chalcopyrite silver aluminum ditelluride by r²SCAN => volumetric mass density 5.27 g cm⁻³, E_compound − E_competing phases -46 meV per atom, cohesion energy 3.19 eV/atom
CaIn2 [P63/mmc], (10-12) surface by r²SCAN+rVV10 => surface energy σ 0.9 J/m^2
cubic Sr6Mg23 [Fm-3m, no. 225] by r²SCAN => magnetization M 0.0 μB/atom
Sr2W2N5 [Ima2], gap: HSE06, wavelength: 365, period: 100, width: 30, height: 150 by Meep, on r²SCAN => wire-grid polarizer extinction ratio at 365 nm 25.2 dB, wire-grid transmission for the passed polarisation at 365 nm 67 %